DFT results

* Ge2ON2 in No. 36: DD-r2SCANH with spin-orbit coupling calculated band gap 5.59 eV
* ZnGeTe5 in No. 82: HSE06 calculated band gap 1.14 eV
* ScTi3C4 in Pm-3m: r2SCAN calculated band gap 0.00 eV
* SrSn2As2 in R-3m: HSE06 calculated band gap 0.05 eV